PBEsol+D3(BJ) predicts that the (100) surface of orthorhombic barium zinc oxide BaZnO₂ (space group Pnma) (d_slab = 9.0 Å) has an electron affinity of 0.84 eV.
HLE17 gives monoclinic InSb₃Se₂Te₄ (space group Pm) (remark: doubtful) a hole mass (harmonic mean over directions) of 0.389 m_e.
PBEsol predicts that the (110) surface of tetragonal Hf-Mn-Ag compound Hf₃Mn₂Ag (space group P4/mmm) (d_slab = 6.6 Å) has a work function of 4.17 eV.
PBEsol gives the point defect As_P in tetragonal strontium iron phosphide SrFe₂P₄ (space group I4/mmm) (substituted fraction x = 1/16) a density of states within about 0.4 eV of the Fermi level of 0.565 states/eV per atom.
vdW-DF3-opt2 gives the (100) surface of tetragonal vanadium platinum silicide V₂PtSi₂ (space group P4/mbm) (d_slab = 9.3 Å) a surface energy of 2.48 J/m².
HISS predicts that Zn substituting for Ga in TaRuRhGa (space group I-4m2) (1 in 8) has a density of states within about 0.4 eV of the Fermi level of 0.214 states/eV per atom.
PBEsol gives the (11-20) surface of rhombohedral ordered Mg₀.₄Cd₀.₆S₀.₆Se₀.₄ (space group R3m) (d_slab = 6.2 Å) a surface energy of 0.47 J/m².
HISS predicts that the point defect Bᵢ× in trigonal Mg-Zr-Pd compound MgZrPd (space group P31m) (27-atom simulation cell) (remark: doubtful: the average over energy may be far from the value at the Fermi level itself, and can even change the other way) has a density of states within about 0.4 eV of the Fermi level of 0.583 states/eV per atom.